Computed values

Compound & Symmetry & Functional & Result \\
\hline
C6H5FN2O2 & P21/c & r²SCAN+rVV10 & hole mass (at 22° from [101]) 1.5 m_e; hole mass (at 9° from [10−1]) 22 m_e; hole mass (along b) 45 m_e \\
BaYF5 & P4/mmm & r2SCAN meta-GGA & hole mass (in the ab plane) 8.6 m_e; hole mass (along c) 2.8 m_e \\
Fe2O3 & Pna21 & r²SCAN+U & hole mass (along a) 3.6 m_e; hole mass (along b) 4.2 m_e; hole mass (along c) 5.0 m_e \\
InIrSe3 & R-3 & r2SCAN meta-GGA & hole mass (in the ab plane) 1.0 m_e; hole mass (along c) 1.2 m_e \\